We ran PET-OMAD-S (machine-learned potential) on LuRuZn2 (I4/mmm) and found that its incompressibility is 133 GPa. When GaAl3P3Sb (Amm2) is calculated with TASK, the computed band-gap energy is 0.94 eV. When MgCd5S6 (R3) (on the lattice of MgCd5Se6) is calculated with DFT-PBEsol (remark: doubtful), the average high-frequency dielectric constant is 6.003 and the directionally averaged long-wavelength refractive index is 2.450. We ran HSE06+D3(BJ) on V2TiReS8 (Pmm2) and found that its volume per atom is 16.4 Å³ per atom. When ScHfN2 (P63/mmc) is calculated with GAM, the formation energy per atom is -1.15 eV per atom. When SrPdH4 (Immm) (+3% shear strain between [001] and [100]) is calculated with DFT-HSE06, the computed lowest direct band-gap energy E_dir is 3.287 eV, the strain energy is 0.283 meV atom⁻¹ and the σ_shear is 0.244 GPa. We ran DFT-HSE06 on HfPt2Ge3 (Pm) and found that its volume per atom is 19.0 Å³ per atom. We ran PET-OMat-S (machine-learned potential) on Sr4GeTeI2 (P2/m) and found that its frequency of the lowest Γ-point optical mode (negative values denote imaginary frequencies) is 28.98 cm^-1. When LaNi3Cu2 (Cmmm) is calculated with DFT-PBEsol, the longitudinal sound velocity vl (polycrystalline) is 5.020 km s⁻¹, the polycrystalline transverse sound velocity is 2.636 km s⁻¹ and the θD from the mean sound velocity is 363.1 K. In experiments on LaNi3Cu2 (Haucke compound, P6/mmm), the Debye temperature is 349.3 K (polycrystal, calorimetric, low-temperature calorimetry). We ran TASK on Cd2Pb2SeTe3 (R3m) (remark: doubtful) and found that its harmonic average of the effective mass of holes over crystal directions is 0.417 m_0. When CdHgVO4 (Cm) is calculated with DFT-HSE06, the volume per atom is 13.7 Å³ per atom. When NiZnAs (F-43m) is calculated with MACE-MPA-0 (machine-learned potential) (remark: without LO-TO splitting), the highest optical phonon frequency at Γ is 178 cm^-1. We ran r2SCAN+D3(BJ)-ATM on TiTaRuAl3 (Amm2) and found that its volume per atom is 15.2 Å³ per atom. When ScAl2N3 (I-4m2) is calculated with TPSS (remark: doubtful: it includes the strain energy of another functional's geometry), the formation energy per atom is -1.44 eV per atom. We ran DFT (LDA) on GaGeO3 (P-31m) (-1.2% uniaxial strain along [11-20]) and found that its strain energy is 1.248 meV atom⁻¹ and its uniaxial normal stress (compression negative) is -2.726 GPa. When Al5N2P3 (R3m) is calculated with N12-SX, the computed band-gap energy is 0.95 eV. We ran GAM on NaCuAl2O4 (R-3m) (1 + 1 superlattice) and found that its volume per atom is 9.8 Å³ per atom. When TiMoS2Te2 (P-6m2) is calculated with rVV10, the incompressibility is 46 GPa. When In2AlP3 (P-3m1) (-3% biaxial strain in the (0001) plane) is calculated with DFT-HSE06, the DOS near EF (about ±0.2 eV) is 0.356 states/eV per atom. When Pt3Rh (Pm-3m) is calculated with DFT-PBEsol, the DOS near EF (about ±0.2 eV) is 1.794 states/eV per atom and the mean carrier speed at the Fermi energy is 3.204 10⁵ m/s. We ran MACE-MPA-0 (machine-learned potential) on MnNiSi4 (P4/mmm) and found that its incompressibility is 161 GPa. We ran DFT-PBEsol on LaFe2Al (R-3m) and found that its frequency of the lowest Γ-point optical mode (negative values denote imaginary frequencies) is 95.56 cm^-1. We ran DFT-PBEsol on ordered MnS0.75Te0.25 (Cm) (remark: not the ground state) and found that its net spin moment is 2.40 μ_B/atom. We ran PET-OMat-S (machine-learned potential) on V3W5 (Im-3m) (+0.75% biaxial strain in the (110) plane) (remark: without LO-TO splitting) and found that its highest optical phonon frequency at Γ is 290 cm^-1.